DFT results

Cu in Fm-3m, Co-Ti pair (Co on Cu's site and Ti on Cu's site), 108-site supercell by PBEsol on rescaled r2SCAN geometries (remark: not checked against measurements; the functionals find different magnetic states; only an order of magnitude, with no vibrational entropy) => log10 of the equilibrium association constant K = [XY]/([X][Y]) in dilute solution at 100 °C (pair and free-solute concentrations per host atom) 7.3, log10 of the equilibrium association constant K = [XY]/([X][Y]) in dilute solution at 400 °C (pair and free-solute concentrations per host atom) 4.5
Rh in Fm-3m, pair of substitutional copper (replacing rhodium) and interstitial nitrogen atoms, supercell, N_sites = 108 by PBEsol on rescaled r2SCAN geometries (remark: not checked against measurements; only an order of magnitude, with no vibrational entropy) => log10 of the equilibrium association constant K = [XY]/([X][Y]) in dilute solution at 100 °C (pair and free-solute concentrations per host atom) 3.5, log10 of the equilibrium association constant K = [XY]/([X][Y]) in dilute solution at 400 °C (pair and free-solute concentrations per host atom) 2.5
Mo in Im-3m, pair of substitutional ruthenium (replacing molybdenum) and interstitial nitrogen atoms, supercell, N_sites = 108 by RPBE on rescaled r2SCAN geometries (remark: not checked against measurements; the interaction reaches far, so further shells and periodic images may matter; only an order of magnitude, with no vibrational entropy) => log10 of the equilibrium association constant K = [XY]/([X][Y]) in dilute solution at 100 °C (pair and free-solute concentrations per host atom) 3.2, log10 of the equilibrium association constant K = [XY]/([X][Y]) in dilute solution at 400 °C (pair and free-solute concentrations per host atom) 2.1
Ir in Fm-3m, H-N interstitial pair, supercell, N_sites = 108 by RPBE on rescaled r2SCAN geometries (remark: not checked against measurements; only an order of magnitude, with no vibrational entropy) => log10 of the equilibrium association constant K = [XY]/([X][Y]) in dilute solution at 100 °C (pair and free-solute concentrations per host atom) 1.7, log10 of the equilibrium association constant K = [XY]/([X][Y]) in dilute solution at 400 °C (pair and free-solute concentrations per host atom) 1.5